Simulation summary

1. Nb2O7Sm2 in R3m: DFT-r2SCAN formation energy from the elements -3.28 eV atom⁻¹
2. Ag2Ba2Te5W in P-1: DFT-r2SCAN formation energy from the elements -0.86 eV atom⁻¹
3. CrIrSi2 in P21/m: DFT-r2SCAN formation energy from the elements -0.41 eV atom⁻¹
4. Li2MgIn2VO6 in C2/m: r²SCAN+U formation energy from the elements -2.18 eV atom⁻¹
5. GeNi3S5 in R-3m: r²SCAN+rVV10 formation energy from the elements -0.46 eV atom⁻¹
6. K2Na7Sb3 in I4/mmm: HSEsol formation energy from the elements -0.51 eV atom⁻¹
7. V6WY in I4/mmm: DFT-r2SCAN formation energy from the elements 0.31 eV atom⁻¹
8. hexagonal Al2O4Sr in P6_3: DFT-r2SCAN formation energy from the elements -3.32 eV atom⁻¹; vs experimental value: Al2O4Sr (P21): formation enthalpy = -2340.5 kJ/mol (298 K)
9. InMgSi in P-1: DFT-r2SCAN formation energy from the elements -0.05 eV atom⁻¹
10. YAu3O6 in C2/c: DFT-r2SCAN formation energy from the elements -1.12 eV atom⁻¹
11. BiMgNi2 in P4/mmm: r²SCAN+rVV10 formation energy from the elements 0.07 eV atom⁻¹
12. Co14Ni in P42/mnm: DFT-r2SCAN formation energy from the elements 0.06 eV atom⁻¹